Simulation summary

## GaMn2Ni3 in C2/m
DFT-r2SCAN results
magnetic moment per atom: 1.58 μB per atom

## O6RhRu2 in C2/m
DFT-r2SCAN results
magnetic moment per atom: 0.00 μB per atom

## NaMnCrO4 in Imma
r²SCAN+U results
magnetic moment per atom: 0.86 μB per atom

## K5Ti6Te12 in P1
r²SCAN+rVV10 results
remark: the magnetic order is undecided
magnetic moment per atom: 0.22 μB per atom

## CuPSn in C2/m
r²SCAN+rVV10 results
magnetic moment per atom: 0.00 μB per atom

## Cu4MgO5 in C2/c
r²SCANh results
magnetic moment per atom: 0.00 μB per atom

## CoO4Ru2 in Fd-3m
r²SCAN+U results
remark: the magnetic order is undecided
magnetic moment per atom: 0.29 μB per atom

## PoSeTe in Pmn2_1
rev-vdW-DF2 results
magnetic moment per atom: 0.00 μB per atom